DFT results

ordered Hf0.25Zr0.75N in Pmmm by PBE → N(E) within ~0.4 eV of EF 0.314 states/eV per atom
ZrTiCl6 in P-31m by LDA (remark: doubtful) → N(E) within ~0.4 eV of EF 0.388 states/eV per atom, spin polarization around the Fermi energy 57.59 %
TiV3O8 in P2/m, Sc substituting for V (site 2 of 2), 8.33% Sc by r2SCAN → N(E) within ~0.4 eV of EF 0.352 states/eV per atom, spin polarization around the Fermi energy 99.54 %, M_tot per cell 10 μB, maximum atom-resolved spin moment 0.939 μB
PdAu in R-3m, Pt replacing Au, 25% Pt doping, in-plane biaxial strain of +1%, (0001) orientation (pseudocubic {111}) by PBEsol (remark: doubtful) → N(E) within ~0.4 eV of EF 0.940 states/eV per atom
ordered Sn0.25Si0.25Ge0.5 in P63mc, Nb replacing Sn, doped with 25% niobium, biaxially strained by +0.8% in the ordered crystal's own (0001) plane by rev-vdW-DF2 → N(E) within ~0.4 eV of EF 0.271 states/eV per atom
TaNbCN in R3m, neutral C vacancy, 28-atom simulation cell by vdW-DF → N(E) within ~0.4 eV of EF 0.340 states/eV per atom
RhAl3 in Pm-3m, neutral H interstitial, 32-atom simulation cell by PBEsol → N(E) within ~0.4 eV of EF 0.328 states/eV per atom
A15 triniobium aluminide by r2SCAN → N(E) within ~0.4 eV of EF 1.205 states/eV per atom
W3GaN in Pm-3m by PBEsol → N(E) within ~0.4 eV of EF 0.449 states/eV per atom
Si5CGe4 in R3m by PBEsol → N(E) within ~0.4 eV of EF 0.098 states/eV per atom
NiAsSe3 in C2/m by LDA → N(E) within ~0.4 eV of EF 0.556 states/eV per atom
AlB2-type hafnium diboride in P6/mmm, Se replacing B, 1/16 substitution by revPBE → N(E) within ~0.4 eV of EF 0.244 states/eV per atom
TiNbB2 in Amm2, neutral B interstitial, 28-atom cell by LAK → N(E) within ~0.4 eV of EF 0.318 states/eV per atom
WHfO4 in Pmmm by optB86b-vdW → N(E) within ~0.4 eV of EF 0.495 states/eV per atom
W2NiCuAl4 in P4/mmm by LDA → N(E) within ~0.4 eV of EF 0.750 states/eV per atom
ordered Zr0.5Ti0.5N in R-3m, Pb replacing Ti, 1/7 substitution by r2SCAN → N(E) within ~0.4 eV of EF 0.360 states/eV per atom
BaPtP in P213 by MS2 → N(E) within ~0.4 eV of EF 0.397 states/eV per atom
ZrTi2N3 in P-3m1 by r2SCAN → N(E) within ~0.4 eV of EF 0.378 states/eV per atom
rock-salt aluminium arsenide in Fm-3m, Zn replacing Al, doped with 12.5% zinc by PBE+D3(BJ) (remark: doubtful: the k-mesh, or the interpolation on it, may be too coarse) → N(E) within ~0.4 eV of EF 0.399 states/eV per atom
TiTaSi2 in R-3m by PBE → N(E) within ~0.4 eV of EF 0.568 states/eV per atom
C15 ZrCo2 in Fd-3m, W substituting for Co, 1 in 16 by WC → N(E) within ~0.4 eV of EF 1.250 states/eV per atom
TiIn3O6 in R3 by RPBE (remark: doubtful) → N(E) within ~0.4 eV of EF 0.287 states/eV per atom, spin polarization around the Fermi energy 44.45 %
ZrTiGe2Si2 in C2, Al substituting for Si (10-fold site), 25% Al by PBEsol → N(E) within ~0.4 eV of EF 0.438 states/eV per atom
CdSn5O6 in Pm by LDA (VWN) → N(E) within ~0.4 eV of EF 0.101 states/eV per atom
Zr3TaC4 in R-3m by PBE → N(E) within ~0.4 eV of EF 0.227 states/eV per atom
NbWSe4 in P-6m2, Sc substituting for W, 1 in 4 by PBE+D3(BJ) (remark: doubtful) → N(E) within ~0.4 eV of EF 0.638 states/eV per atom
TaWTe4 in P-6m2, Sb replacing Te (next to 3 Ta), doped with 6.25% antimony by revPBE (remark: doubtful: the average over energy may be far from the value at the Fermi level itself, and can even change the other way) → N(E) within ~0.4 eV of EF 0.468 states/eV per atom
ordered Sn0.125Ge0.75Si0.125 in P3m1 by LDA → N(E) within ~0.4 eV of EF 0.074 states/eV per atom
FeCoNi in I4mm by PBEsol → N(E) within ~0.4 eV of EF 1.104 states/eV per atom, spin polarization around the Fermi energy -50.79 %, maximum atom-resolved spin moment 2.495 μB
Bi2O2Te (bismuth oxytelluride) in I4/mmm, neutral antisite Bi on the Te sublattice, 25-atom simulation cell by LDA → N(E) within ~0.4 eV of EF 0.161 states/eV per atom
NbWS4 in P-6m2, Cl substituting for S (next to 3 Nb), 25% Cl by PBE (remark: doubtful: the average over energy may be far from the value at the Fermi level itself, and can even change the other way) → N(E) within ~0.4 eV of EF 0.024 states/eV per atom
WMoTe4 in Pmn21 by r2SCAN+rVV10 → N(E) within ~0.4 eV of EF 0.255 states/eV per atom